Calculations on a B-on-Ga substitution (BGa) in GaAs (gallium arsenide) (charge-neutral) with HSE06 yield a radial distance R of the 4 nearest As atoms from B of 2.17 angstrom and a stretching force constant between boron and each of its 4 nearest arsenic atoms of 4.5 eV/Å². Calculations on a B interstitial (Bᵢ) in AlAs (aluminum arsenide) (q = +1) with PBEsol (remark: from a small supercell, whose images affect the defect strongly; rough, as it relaxed to another structure than r2SCAN's; that move may be an artifact of one k-point) yield a minimum boron–arsenic separation r_min of 1.91 angstrom, a minimum boron–aluminum separation r_min of 2.15 angstrom and a B–Al distance (2nd to 4th nearest Al atoms) of 2.51 angstrom. Calculations on cubic BAs (F-43m) with PBEsol yield a radial distance R of the 4 nearest As atoms from B of 2.07 angstrom and a stretching force constant between boron and each of its 4 nearest arsenic atoms of 8.4 eV/Å².